Computed values

According to r2SCAN on HSE06 geometries, a Sn-for-Hf substitution paired with a Ca-for-Hf substitution in monoclinic hafnium(IV) oxide in P2<sub>1</sub>/c, No. 14 (charge -1, spin 1/2, about C1 symmetry, nucleus: O with 3 Hf at 2.05 to 2.13 Å, 4.93 Å from the atom with the most spin) (remark: this charge is never the stable one) has a ∫(ρ↑ − ρ↓) dV over the atom's Voronoi cell of 0.021 electrons.

According to r2SCAN on HSE06 geometries, a Nb-for-Si substitution in 4H-carborundum in P6<sub>3</sub>mc, No. 186 (4H polytype, charge -1, spin 1, on the quasi-cubic site of Si, about C3v symmetry, nucleus: Si with 4 C at 1.88 to 1.90 Å, 4.52 Å from the atom with the most spin, mean of 3 alike) has a ∫(ρ↑ − ρ↓) dV over the atom's Voronoi cell of 0.002 electrons.